DFT results

[RPBE] unsaturated bond on a Ge atom bonded to three other Ge atoms, close to the interface of HfO2 on Ge(001), 0.6 Å into the Ge from interface 1, the upper (001) face of Ge against HfO2, total charge 0, reaction: Ge-H → H in one of that atom's back bonds (remark: one path at one site in one model; the bonds that change differ from those named; not checked against measurements): energy of the transition state relative to the neutral passivated site alone = 0.26 eV, energy of the final state relative to the neutral passivated site alone = 0.18 eV